Simulation summary

1. Sr2ZrSe4 (Pbam): HSE calculated min. direct gap 1.65 eV, calculated band-gap energy (incl. SOC) 1.60 eV
2. TlFe(PO4)2 (I-4m2): r²SCAN+U net magnetic moment μ 0.00 μB per atom
3. Al3 Pd1 Rh2 Zr3 (P6̄2m): r²SCAN Pd–Al nearest-neighbor distance 2.55 Å, Rh–Al nearest-neighbor distance 2.71 Å, Zr–Rh nearest-neighbor distance 2.79 Å
4. Cu1 Pb1 S1 Se2 Y1 (Cmcm): r²SCAN n(Pb 6s) per atom summed over filled states 2.0, mean energy of the filled lead 6s states measured from the valence band edge -7.65 eV, n(Pb 6p) per atom summed over filled states 1.4, n(Y 4d) per atom summed over filled states 1.9, n(Cu 3d) per atom summed over filled states 9.7, mean energy of the filled copper 3d states measured from the valence band edge -1.79 eV
5. Au1 Cu2 Ni2 Zn2 (C2/m): r²SCAN Ni 3d partial density of states at the Fermi level per eV per Ni atom 0.78, Cu 3d partial density of states at the Fermi level per eV per Cu atom 0.10, Au 5d partial density of states at the Fermi level per eV per Au atom 0.14, Zn 3d partial density of states at the Fermi level per eV per Zn atom 0.011
6. Ta5NbRu6 (Immm), 99Ru Mössbauer spectrum: r²SCAN mean isomer shift δ with respect to metallic ruthenium 0.01 mm/s
7. BaTi2(P2O7)2 (C2/c): HSE max. abs. magnetic moment per Ti atom (within atomic spheres) 0.72 Bohr magnetons
8. C₁₄H₈CuF₄O₅ (P1̄): r²SCAN+rVV10 calculated min. direct gap 1.65 eV
9. Mg1 Pd12 Zr3 (P4/mmm): r²SCAN (remark: metallic, and in good metals electrons carry most of the heat) Pugh's ratio B/G 2.16, longitudinal elastic wave velocity (v_l) 5.17 km/s, transverse elastic wave velocity v_t 2.77 km/s, mean acoustic wave velocity 3.09 km/s, Debye temp. 366 K, minimal lattice thermal conductivity (k_min) 0.94 W m⁻¹ K⁻¹
10. In1 Ir2 Y2 (C2/c): r²SCAN real permittivity ε′ at 633 nm 5.5, imaginary part of the dielectric function at 633 nm 18
11. Sc2O2Te (I4/mmm): r²SCAN shifted to the HSE06 gap refractive index in the long-wavelength limit 2.84, ε_∞ 8.07, optical constant n at 589 nm 3.25, birefringence in the long-wavelength limit 0.343, optical anisotropy Δn (589 nm) 0.548, E_onset (direct absorption, α = 1/μm) 2.52 eV
12. Co1 Fe1 Ir1 (I4mm): r²SCAN unscreened Drude plasma energy 5.99 eV, lowest unscreened intraband plasma energy over electric-field directions 5.37 eV, ħω of the lowest plasmon 22.82 eV, localised surface plasmon Q factor (−ε_1/ε_2) for 633 nm light 0.10, solar absorptivity of the opaque material 38 %, visible transmittance T_vis at a film thickness of 10 nm 22 %